First-principles data

At the Boltzmann equation in the hybrid HSE06, with Al's mass set to 69.7 level, the mercury aluminum tin phosphide HgAl2SnP4 (space group I-4, #82) (temperature: 300, grain: 50, mass of: Al, mass: 69.7) shows a relative coherence contribution to the lattice thermal conductivity at 300 K (BTE, HSE06, mass of one element modified) of 0.39 %, a Γ_4ph/Γ_total of heat-carrying modes (300 K, BTE, HSE06, modified mass for one element) of 16.0 %, a MFP above which phonons carry half of the heat at 300 K (HSE06 Boltzmann transport, mass of one element altered) of 234.2 nm, a lattice thermal conductivity along the a axis at 300 K from the Boltzmann transport equation using HSE06, with the mass of one element altered of 12.84 W m-1 K-1, a HSE06 phonon thermal conductivity in the b direction at 300 K from Boltzmann transport theory with one element's mass artificially altered of 12.84 W m-1 K-1 and a HSE06 phonon thermal conductivity in the c direction at 300 K from the Boltzmann transport equation with the mass of one atomic species changed of 11.24 W m-1 K-1. At the Boltzmann equation in the hybrid HSE06, with K's mass set to 12.5 level, KCuO2 (space group Cmcm) (temperature: 300, mass of: K, mass: 12.5) shows a relative coherence contribution to the lattice thermal conductivity at 300 K (BTE, HSE06, mass of one element modified) of 3.76 %, a Γ_4ph/Γ_total of heat-carrying modes (300 K, BTE, HSE06, modified mass for one element) of 18.0 %, a MFP above which phonons carry half of the heat at 300 K (HSE06 Boltzmann transport, mass of one element altered) of 15.3 nm, a lattice thermal conductivity along the a axis at 300 K from the Boltzmann transport equation using HSE06, with the mass of one element altered of 2.20 W m-1 K-1, a HSE06 phonon thermal conductivity in the b direction at 300 K from Boltzmann transport theory with one element's mass artificially altered of 3.40 W m-1 K-1 and a HSE06 phonon thermal conductivity in the c direction at 300 K from the Boltzmann transport equation with the mass of one atomic species changed of 18.82 W m-1 K-1. At the Boltzmann equation in the hybrid HSE06, with Zn's mass set to 24.3 level, zinc metaborate (space group I-4, #82) (temperature: 300, grain: 20, mass of: Zn, mass: 24.3) shows a relative coherence contribution to the lattice thermal conductivity at 300 K (BTE, HSE06, mass of one element modified) of 0.51 %, a Γ_4ph/Γ_total of heat-carrying modes (300 K, BTE, HSE06, modified mass for one element) of 3.7 %, a MFP above which phonons carry half of the heat at 300 K (HSE06 Boltzmann transport, mass of one element altered) of 166.3 nm, a lattice thermal conductivity along the a axis at 300 K from the Boltzmann transport equation using HSE06, with the mass of one element altered of 42.04 W m-1 K-1, a HSE06 phonon thermal conductivity in the b direction at 300 K from Boltzmann transport theory with one element's mass artificially altered of 42.04 W m-1 K-1 and a HSE06 phonon thermal conductivity in the c direction at 300 K from the Boltzmann transport equation with the mass of one atomic species changed of 42.93 W m-1 K-1. At the Boltzmann equation in the hybrid HSE06, with Bi's mass set to 139 level, Bi2Ti2O7 (space group P21) (temperature: 300, mass of: Bi, mass: 139.0) shows a relative coherence contribution to the lattice thermal conductivity at 300 K (BTE, HSE06, mass of one element modified) of 63.93 %, a Γ_4ph/Γ_total of heat-carrying modes (300 K, BTE, HSE06, modified mass for one element) of 15.0 %, a MFP above which phonons carry half of the heat at 300 K (HSE06 Boltzmann transport, mass of one element altered) of 11.6 nm, a lattice thermal conductivity along the a axis at 300 K from the Boltzmann transport equation using HSE06, with the mass of one element altered of 1.90 W m-1 K-1, a HSE06 phonon thermal conductivity in the b direction at 300 K from Boltzmann transport theory with one element's mass artificially altered of 1.24 W m-1 K-1 and a HSE06 phonon thermal conductivity in the c direction at 300 K from the Boltzmann transport equation with the mass of one atomic species changed of 1.19 W m-1 K-1. According to Boltzmann equation in the hybrid HSE06, with Si's mass set to 72.6, zinc-blende GeSi (temperature: 300, mass of: Si, mass: 72.6) has a relative coherence contribution to the lattice thermal conductivity at 300 K (BTE, HSE06, mass of one element modified) of 0.50 %, a Γ_4ph/Γ_total of heat-carrying modes (300 K, BTE, HSE06, modified mass for one element) of 7.1 %, a MFP above which phonons carry half of the heat at 300 K (HSE06 Boltzmann transport, mass of one element altered) of 366.0 nm, a lattice thermal conductivity along the a axis at 300 K from the Boltzmann transport equation using HSE06, with the mass of one element altered of 82.67 W m-1 K-1, a HSE06 phonon thermal conductivity in the b direction at 300 K from Boltzmann transport theory with one element's mass artificially altered of 82.67 W m-1 K-1 and a HSE06 phonon thermal conductivity in the c direction at 300 K from the Boltzmann transport equation with the mass of one atomic species changed of 82.67 W m-1 K-1. At the Boltzmann equation in the hybrid HSE06, with P's mass set to 10.8 level, boron subphosphide (space group R-3m, #166) (temperature: 300, grain: 20, mass of: P, mass: 10.8) shows a relative coherence contribution to the lattice thermal conductivity at 300 K (BTE, HSE06, mass of one element modified) of 0.16 %, a Γ_4ph/Γ_total of heat-carrying modes (300 K, BTE, HSE06, modified mass for one element) of 0.70 %, a MFP above which phonons carry half of the heat at 300 K (HSE06 Boltzmann transport, mass of one element altered) of 652.5 nm, a lattice thermal conductivity along the a axis at 300 K from the Boltzmann transport equation using HSE06, with the mass of one element altered of 222.72 W m-1 K-1, a HSE06 phonon thermal conductivity in the b direction at 300 K from Boltzmann transport theory with one element's mass artificially altered of 222.72 W m-1 K-1 and a HSE06 phonon thermal conductivity in the c direction at 300 K from the Boltzmann transport equation with the mass of one atomic species changed of 219.56 W m-1 K-1.